Calculated properties

* formation of Al(CH3)2* and H* from AlH(CH3)2* on the Al/Ir-terminated IrAl(110) slab with F preadsorbed at an areal density of 9.8 nm⁻², cell cross-section 1.02 nm^2: optB88-vdW//rev-vdW-DF2 (remark: this method puts whole depositions too far uphill; the surface itself rearranges; the layer rearranges into a higher form than its reference, and a lower one may exist; an adsorbed state may be short-lived; it may split as it lands; the layer has a lower arrangement that the search missed; the search may have missed a lower arrangement of the layer; may include a further rebuilding of the surface) reaction energy at infinite separation of the adsorbed species -0.13 eV
* zinc-blende GaAs (space group F-43m), Mn on Ga's site, charge 0, spin 2, about C3v symmetry, nucleus: Ga with 4 As at 2.44 to 2.46 Å, 4.01 Å from the atom with the most spin, mean of 3 alike: r²SCAN on HSE06 geometries net unpaired spin inside the atomic Voronoi polyhedron 0.010 electrons